Calculated properties

Compound	Space group	Case	Method	Remark	Result
VSi2	P6222	H_{i} migration, at the highest saddle for diffusion in three dimensions, H next to 2 Si and 1 V	r²SCAN	-	minimum H-Si distance 1.61 Å; minimum H-V distance 1.64 Å; d(H–nearest ideal Si site) 1.37 Å; H jump distance 1.95 Å
interstitial H at the (101) twin boundary of C54-TiSi2	-	1.24 solute atoms per nm², with a the shortest axis and c the longest	r²SCAN	the solute's site lies off the boundary plane	shortest H–Si interatomic distance 1.79 Å; shortest H–Ti interatomic distance 1.84 Å; Bader charge on the hydrogen solute -0.67 e; GB expansion along the plane normal, referenced to the clean GB 0.02 Å